| Crystal | Case | Functional | Remark | Energy of the crystal that it was cut from relative to the bulk α (corundum, R-3c) phase [meV per cation] |
|---|---|---|---|---|
| freestanding (-201)-oriented film of θ-phase Al₂O₃ (C2/m, 2 cation layers thick) | indices based on a 11.8 × 2.9 × 5.6 Å unit cell, bare surfaces | LDA on r²SCAN+rVV10 geometries | not checked against measurements | 127.8 |